DFT results

the wurtzite indium arsenide(11-20) surface (terminated by InAs over InAs, from the bulk band edges) was studied in DFT-HSE06, where its ionization energy equals 5.11 eV. Measurements on InAs (F-43m) find an ionisation energy of 5.42 eV.

Within r2SCAN+rVV10, TlSrSeCl [R3m] is found to have a shortest Sr–Cl bond length of 2.94 Å, a shortest Sr–Se bond length of 3.05 Å and a shortest Tl–Se bond length of 3.10 Å.

Within DFT-r2SCAN, the Cu4Ti7S16(10-14) surface [R3m] (terminated by Cu over Ti4S8 and, on the other side, terminated by CuTi3S8 over 2 Cu) is found to have a surface energy γ̄ (mean of top and bottom surfaces) of 0.42 J/m2 and an azimuthally averaged mean surface stress (tensile > 0) of 1.0 N/m.

the Al2Te2Se(110) surface [Imm2] (terminated by Te over Al, from the bulk band edges) was studied in r2SCAN+rVV10, where its EA equals 3.72 eV.

A vacant aluminum site in chalcopyrite In0.5Al0.5As (optimal growth conditions for forming the defect) was studied in r2SCAN+rVV10 with HSE06 band edges (remark: further charges may be stable), where its energy of defect formation with the Fermi level at the gap centre equals 2.71 eV.

Within DFT-HSE06, the cubic double perovskite Sr2CrTaO6(100) surface (terminated by Sr2O2 over CrTaO4, from the bulk band edges) is found to have an ionization energy of 4.28 eV.

A vacant gallium site in monoclinic GaAlO3 [C2/m] (optimal growth conditions for forming the defect) was studied in r2SCAN with HSE06 band edges, where its energy of defect formation with the Fermi level at the gap centre equals 3.56 eV.

Within r2SCAN+rVV10 with HSE06 band edges, bismuth-site lead in BiInTeS2 [P21/m] is found to have a (3+/1-) level relative to the valence band maximum of 0.56 eV and a (3+/1-) level's depth below the conduction band minimum of 1.05 eV.

The (100) surface of Gd2Ti2O7 [Cmc21] (ending in Gd2Ti2O7 over Gd2Ti2O7, from the bulk band edges) was studied in DFT-r2SCAN, where its EA equals 2.20 eV.

The (110) surface of Ru2FeSn [Fm-3m] (ending in Ru2FeSn over Ru2FeSn) was studied in DFT-r2SCAN, where its work function Φ equals 4.47 eV.

the LiYbAs(101) surface [Pnma] (terminated by Li over As) was studied in DFT-r2SCAN, where its surface relaxation Δz of the outer Li atoms (relative to the slab center, outward positive) equals -0.02 Å.

Within DFT-r2SCAN, the cubic silicon diphosphide(111) surface (terminated by half a plane of P over 4 Si) is found to have a work function Φ of 4.86 eV.